First-principles data

tetragonal (P4mm) KNbO$_3$(001) sandwiched between VO$_2$-terminated SrVO$_3$(001) electrodes under short-circuit conditions (17 cation planes thick, ending in KO, cubic perovskite SrVO3 strained to fit the film, abrupt single-domain model, at the interface that the polarization points toward) was studied in r²SCAN+rVV10 (remark: not checked against measurements), where its areal density of K(film)–V(electrode) contacts equals 25.4 per nm², its shortest K(film)–V(electrode) distance equals 3.38 Å, its average K(film)–V(electrode) bond length equals 3.38 Å, its areal density of K(film)–Sr(electrode) contacts equals 6.3 per nm², its shortest K(film)–Sr(electrode) distance equals 3.68 Å and its average K(film)–Sr(electrode) bond length equals 3.68 Å.